Calculated properties

- InGaZnO4 with an amorphous structure, O atom (bonded to 3 In and 1 Zn; 2.75 Å from the defect) at an O vacancy (charge 0; the missing O was bonded to 2 In and 2 Zn; nearest metals In at 1.7 Å, Zn at 1.8 Å, In at 2.4 Å, Ga at 3.0 Å and Zn at 3.5 Å): HSE06 on r2SCAN geometries (remark: such values missed their lab check; a learned potential made the glass; includes a lasting rearrangement of the glass) ¹⁷O C_Q 4.27 MHz
- amorphous 2:1:1 indium-gallium-zinc oxide, O atom (bonded to 1 In, 1 Ga and 1 Zn; 3.28 Å from the defect) at an O vacancy holding two H (charge +2; as one H on metal and a hydroxyl; the missing O was bonded to 3 In and 1 Zn; nearest metals Zn at 1.8 Å, In at 2.1 Å, In at 2.4 Å, In at 2.4 Å and Ga at 3.8 Å): r²SCAN (remark: such values missed their lab check; a learned potential made the glass) ¹⁷O C_Q 4.66 MHz, η (EFG) 0.55
- amorphous In-Zn oxide (In:Zn = 1:1), O atom (neighbours Zn at 1.91 Å (which has 4 O), Zn at 1.97 Å (3 O), In at 2.18 Å (5 O), In at 2.48 Å (6 O); 3.02 Å from the defect) at interstitial H (charge -1; as H on metal; nearest metals Zn at 1.6 Å, Zn at 1.8 Å, In at 2.6 Å, In at 2.8 Å and Zn at 3.2 Å): LAK on r2SCAN geometries (remark: such values missed their lab check; a learned potential made the glass; usually not the lowest form at this charge; includes a lasting rearrangement of the glass) ¹⁷O C_Q 2.23 MHz, η (EFG) 0.64
- a-Ga-Zn-O (cation ratio Ga:Zn = 1:2), O atom (bonded to 2 Ga and 1 Zn; 3.75 Å from the defect) at an O vacancy (charge 0; the missing O was bonded to 1 Ga and 2 Zn; nearest metals Ga at 1.5 Å, Zn at 1.6 Å, Zn at 2.0 Å, Ga at 3.1 Å and Zn at 3.6 Å): r²SCAN (remark: such values missed their lab check; a learned potential made the glass) ¹⁷O C_Q 5.47 MHz, η (EFG) 0.28
- amorphous 3:1:2 indium-gallium-zinc oxide, O atom (bonded to 2 In and 2 Zn; 3.21 Å from the defect) at an O vacancy holding one H (charge +1; as H on metal; the missing O was bonded to 3 In; nearest metals In at 2.1 Å, In at 2.2 Å, In at 2.6 Å, Zn at 3.3 Å and Zn at 3.5 Å): r²SCAN (remark: such values missed their lab check; a learned potential made the glass) ¹⁷O C_Q 3.94 MHz, η (EFG) 0.53
- amorphous 1:1:4 indium-gallium-zinc oxide, O atom (bonded to 1 In and 3 Zn; to 1 In and 2 Zn without the defect; 3.30 Å from the defect) at interstitial H (charge +1; as a hydroxyl; nearest metals Zn at 2.3 Å, Ga at 2.4 Å, Ga at 2.7 Å, Zn at 2.8 Å and Zn at 3.2 Å): HSE06 on r2SCAN geometries (remark: such values missed their lab check; a learned potential made the glass; includes a lasting rearrangement of the glass) ¹⁷O C_Q 1.83 MHz
- amorphous In-Ga-Zn oxide (In:Ga:Zn = 2:1:2), O atom (bonded to 2 In and 1 Zn; 2.90 Å from the defect) at an O vacancy holding two H (charge 0; as two H on metals; the missing O was bonded to 3 In and 1 Ga; nearest metals Ga at 1.9 Å, In at 2.3 Å, In at 2.6 Å, In at 2.6 Å and Ga at 3.3 Å): HSE06 on r2SCAN geometries (remark: such values missed their lab check; a learned potential made the glass) ¹⁷O C_Q 4.31 MHz
- amorphous 1:1:2 indium-gallium-zinc oxide, O atom (bonded to 1 Ga and 2 Zn at 1.80 to 1.95 Å), defect-free, quenched sample 4: r²SCAN (remark: such values missed their lab check; a learned potential made the glass) ¹⁷O C_Q 5.01 MHz, η (EFG) 0.30
- a-In-Ga-O (cation ratio In:Ga = 1:2), O atom (bonded to 1 In and 3 Ga; 3.25 Å from the defect) at interstitial H (charge +1; as a hydroxyl; nearest metals Ga at 2.3 Å, In at 2.5 Å, In at 2.5 Å, Ga at 2.7 Å and Ga at 2.9 Å): LAK on r2SCAN geometries (remark: such values missed their lab check; a learned potential made the glass) ¹⁷O C_Q 2.23 MHz
- amorphous 1:4:1 indium-gallium-zinc oxide, O atom (bonded to 2 Ga and 1 Zn at 1.84 to 1.95 Å), defect-free, quenched sample 1: HSE06 on r2SCAN geometries (remark: such values missed their lab check; a learned potential made the glass) ¹⁷O C_Q 4.58 MHz
- In2O3 with an amorphous structure, O atom (bonded to 4 In; 3.39 Å from the defect) at interstitial H (charge +1; as a hydroxyl; nearest metals In at 2.7 Å, In at 2.8 Å, In at 3.1 Å, In at 3.2 Å and In at 3.2 Å): r²SCAN (remark: such values missed their lab check; a learned potential made the glass; includes a lasting rearrangement of the glass) ¹⁷O C_Q 2.88 MHz, η (EFG) 0.12
- amorphous 5:1:3 indium-gallium-zinc oxide, O atom (bonded to 2 Ga and 1 Zn at 1.82 to 2.05 Å), defect-free, quenched sample 2: r²SCAN (remark: such values missed their lab check; a learned potential made the glass) ¹⁷O C_Q 5.73 MHz, η (EFG) 0.38